DFT results

Calculations on the (110) face of ordered Cd$_{0.5}$Zn$_{0.5}$Se (Pmn2$_{1}$, orthorhombic) (CdZnSe$_{2}$-terminated, with CdZnSe$_{2}$ beneath) with r2SCAN+rVV10 yield an isotropic part of the surface stress tensor (positive for tension) of 0.2 N/m.
With r2SCAN with HSE06 band edges, we obtain for the point defect Mg$_{Al}$ in α-pentalithium aluminate (remark: further charges may be stable) an ε(1-/0) − E$_{v}$ of 2.17 eV and an E$_{c}$ − ε(1-/0) of 4.46 eV.
Calculations on the point defect Mg$_{In}$ in Cu$_{2}$HgIn$_{2}$S$_{5}$ (Cm, monoclinic) (crystallographic site 2a located at 0.79, 0, 0.81) with HSE06 yield an ε(1-/0) − E$_{v}$ of 0.03 eV and an E$_{c}$ − ε(1-/0) of 0.72 eV.
Calculations on BaLaAlTe4 (011) (P2_1/m, monoclinic) (outermost layer Te, subsurface Ba, Te and Te, from the bulk band edges) with HSE06 yield an E$_{vac}$ − E$_{CBM}$ of 3.3 eV.
With r2SCAN, we obtain for the (100) face of AuGeP (C2, monoclinic) (P-terminated, with Ge beneath) an isotropic part of the surface stress tensor (positive for tension) of 0.0 N/m.
With HSE06, we obtain for Sc vacancy in 2H-CuScO2 (P63/mmc) an ε(3-/2-) − E$_{v}$ of 0.83 eV and an E$_{c}$ − ε(3-/2-) of 2.84 eV.
With r2SCAN+rVV10, we obtain for TaRuS$_{4}$ (Pmn2$_{1}$, orthorhombic) a Ru-site μ$_{spin}$ magnitude (incl. SOC) of 0.57 μB.
Calculations on the (110) face of La$_{4}$CoSnBi (Cmcm, orthorhombic) (terminated by half a plane of Co, with Sn beneath and, on the other side, terminated by half a plane of Co, with Bi beneath) with r2SCAN yield an averaged surface energy E$_{surf}$ of 0.78 J/m² and an average isotropic surface stress (positive = tensile) of 0.5 N/m.
With r2SCAN, we obtain for the (F$_{O}$ + V$_{Be}$) complex in alpha-beryllium oxide a minimum computed energy of the pair at 2.72 Å relative to the pair at its shortest separation (total charge -1) of 1.05 eV, a minimum computed energy of the pair at 3.15 Å relative to the pair at its shortest separation (total charge -1) of 1.23 eV, a minimum computed energy of the pair at 3.16 Å relative to the pair at its shortest separation (total charge -1) of 1.25 eV and a minimum computed energy of the pair at 3.83 Å relative to the pair at its shortest separation (total charge -1) of 1.23 eV.
Calculations on the (010) face of BaB$_{2}$S$_{4}$ (Cc, monoclinic) (S-terminated, with Ba beneath) with r2SCAN yield a surface energy per unit area of 0.2 J/m².
Calculations on the (101) face of Ba$_{2}$YFe$_{3}$O$_{8}$ (P4/mmm, tetragonal) (O-terminated, with YFeO beneath, from the bulk band edges) with r2SCAN+U yield an E$_{vac}$ − E$_{VBM}$ of 4.4 eV.
Calculations on Mn3TeS8 (R-3m) with r2SCAN+rVV10 yield an energy of exfoliation of 19.3 meV Å⁻², an exfoliation energy of 67 meV per atom and an interlayer binding energy for an energetically more favourable stacking of 20.3 meV Å⁻².
With HSE06, we obtain for the (102) face of B$_{2}$CS (I-42d, tetragonal) (B-terminated, with B$_{2}$C$_{2}$S$_{2}$ beneath, from the bulk band edges) an E$_{vac}$ − E$_{VBM}$ of 5.9 eV.
With r2SCAN, we obtain for the point defect V$_{Se}^{0}$ in monoclinic gallium(III) selenide (4a position, fractional coordinates 0.13, 0.41, 0.36, selenium-rich environment) a ΔE$_{f}$ of 1.7 eV.
With HSE06, we obtain for the (110) face of ordered Ga$_{0.75}$Al$_{0.25}$P (P-43m, cubic) (Ga$_{2}$P$_{2}$-terminated, with GaAlP$_{2}$ beneath, from the bulk band edges) an E$_{vac}$ − E$_{VBM}$ of 5.9 eV.
Calculations on the (100) surface of Nb3P (P42/n) (ending in Nb over P) with r2SCAN yield an isotropic part of the surface stress tensor (positive for tension) of 1.9 N/m.